{"formula": "trigonal ScInCr2O8", "sg": "#164", "xc": "HSE06+BSE", "binding energy E_bind of the lowest momentum-direct exciton [eV]": 1.174, "optical gap (lowest bright exciton) [eV]": 2.285}
{"formula": "trigonal Pb2CdSe3", "sg": "#164", "case": "(10-10) facet, 3.6 Å film", "xc": "HSE06+BSE", "binding energy E_bind of the lowest momentum-direct exciton [eV]": 0.695, "optical gap (lowest bright exciton) [eV]": 0.978}
{"formula": "monoclinic ordered In0.5Al0.5Cl3", "sg": "#5", "case": "sheet, 1 layer", "xc": "HSE06+BSE", "binding energy E_bind of the lowest momentum-direct exciton [eV]": 2.221, "optical gap (lowest bright exciton) [eV]": 3.502}
{"formula": "rhombohedral MgSnGe2O6", "sg": "#146", "case": "sheet, 1 layer", "xc": "HSE06+BSE", "binding energy E_bind of the lowest momentum-direct exciton [eV]": 1.621, "optical gap (lowest bright exciton) [eV]": 3.376}
{"formula": "WMoS3Te", "sg": "Pm", "case": "sheet, 1 layer", "xc": "G0W0+BSE", "binding energy E_bind of the lowest momentum-direct exciton [eV]": 0.513, "optical gap (lowest bright exciton) [eV]": 1.807}
{"formula": "rhombohedral ScBiTe3", "sg": "#160", "case": "sheet, 1 layer", "xc": "HSE06+BSE", "binding energy E_bind of the lowest momentum-direct exciton [eV]": 0.299, "optical gap (lowest bright exciton) [eV]": 1.573}
{"formula": "trigonal ordered Cs0.5Rb0.5LiMoO4", "sg": "#143", "xc": "HSE06+BSE", "binding energy E_bind of the lowest momentum-direct exciton [eV]": 3.110, "optical gap (lowest bright exciton) [eV]": 4.244, "index of refraction at 589 nm (excitons included)": 1.734}
{"formula": "tetragonal CaZrV2O8", "sg": "#119", "xc": "G0W0+BSE", "binding energy E_bind of the lowest momentum-direct exciton [eV]": 0.783, "index of refraction at 589 nm (excitons included)": 2.116}